Computed values

We ran PBE on ordered Hf₀.₇₅Zr₀.₂₅C (R3̄m) and found that its volume per atom is 12.7 Å³/atom.